DFT results

DFT-r2SCAN gives VAlO3 in Pnma (remark: doubtful: it includes the strain energy of another functional's geometry) an energy per atom referenced to the R32 structure of 45.49 meV/atom.
SevenNet-0 (machine-learned potential) gives KBe2BO3F2 in R-3c an energy per atom referenced to the R32 structure of 0.020 meV/atom.